r²SCAN+U+rVV10 gives Cr3AgO8 (No. 12) a shear modulus of 32 GPa and a Young's modulus of 81 GPa.
r²SCAN gives TiCr2Se4 (No. 12) a shear modulus of 44 GPa and a Young's modulus of 110 GPa.
r²SCAN+rVV10 predicts that Si3As4 (No. 215) has a shear modulus of 47 GPa and a Young's modulus of 115 GPa.
r²SCAN predicts that Sr4NaB3N6 (No. 229) has a shear modulus of 44 GPa and a Young's modulus of 111 GPa.
r²SCAN+rVV10 predicts that CuSbS3 (No. 14) has a shear modulus of 12 GPa and a Young's modulus of 32 GPa.
r²SCAN+U gives α-Li4ZnP2O8 a shear modulus of 37 GPa and a Young's modulus of 93 GPa.
r²SCAN gives OsGe (P213) a shear modulus of 72 GPa and a Young's modulus of 193 GPa.
r²SCAN+rVV10 predicts that SnAg3Te3 (No. 148) has a shear modulus of 8 GPa and a Young's modulus of 19 GPa.
r²SCAN predicts that Rb2InGe4As7 (Cm) has a shear modulus of 15 GPa and a Young's modulus of 36 GPa.
r²SCAN predicts that RhHfSi (No. 62) has a shear modulus of 108 GPa and a Young's modulus of 276 GPa.
r²SCAN predicts that Pt6NbHf (No. 194) has a shear modulus of 111 GPa and a Young's modulus of 293 GPa.
r²SCAN gives Ba3Nb16O23 (Cmmm) a shear modulus of 108 GPa and a Young's modulus of 273 GPa.
r²SCAN gives Ru4MnSr10O20 (No. 87) a shear modulus of 68 GPa and a Young's modulus of 175 GPa.
r²SCAN gives Hf2Cd (I4/mmm) a shear modulus of 48 GPa and a Young's modulus of 122 GPa.
r²SCAN predicts that cubic perovskite strontium cobaltite has a shear modulus of 74 GPa and a Young's modulus of 192 GPa.
r²SCAN gives Al4In4Mn4Y (No. 139) a shear modulus of 52 GPa and a Young's modulus of 128 GPa.
r²SCAN+rVV10 predicts that Bi2ZnTi4 (No. 140) has a shear modulus of 51 GPa and a Young's modulus of 128 GPa.
r²SCAN predicts that Cd3TeS2 (No. 9) has a shear modulus of 16 GPa and a Young's modulus of 44 GPa.
r²SCAN predicts that YReO4 (Cmcm) has a shear modulus of 76 GPa and a Young's modulus of 198 GPa.
r²SCAN+rVV10 predicts that Pd3Te4 (No. 12) has a shear modulus of 26 GPa and a Young's modulus of 70 GPa.
r²SCAN predicts that PdFe5 (No. 123) has a shear modulus of 45 GPa and a Young's modulus of 124 GPa.
r²SCAN predicts that NiSc3Si3 (No. 12) has a shear modulus of 77 GPa and a Young's modulus of 191 GPa.
r²SCAN+U predicts that scheelite-type CrErO4 has a shear modulus of 66 GPa and a Young's modulus of 174 GPa.
r²SCAN+rVV10 predicts that ullmannite-type IrBiS has a shear modulus of 84 GPa and a Young's modulus of 211 GPa.
PBEsol predicts that WGeAs (No. 12) has a shear modulus of 112 GPa and a Young's modulus of 275 GPa.
r²SCAN gives AlCo4Zr (No. 216) (without spin polarization) a shear modulus of 87.4 GPa and a Young's modulus of 231 GPa.
r²SCAN+U predicts that PdMnSO6 (No. 163) has a shear modulus of 74 GPa and a Young's modulus of 191 GPa.
r²SCAN gives Zn2Pd2Sr (No. 139) a shear modulus of 30 GPa and a Young's modulus of 80 GPa.
r²SCAN+rVV10 gives perovskite URbO3 a shear modulus of 76 GPa and a Young's modulus of 195 GPa.
r²SCAN gives FeMn3Ge2 (No. 72) a shear modulus of 30 GPa and a Young's modulus of 81 GPa.
r²SCAN+rVV10 predicts that Ti3Se2S4 (No. 156) has a shear modulus of 28 GPa and a Young's modulus of 67 GPa.
r²SCAN predicts that CdHf2N (No. 194) has a shear modulus of 86 GPa and a Young's modulus of 215 GPa.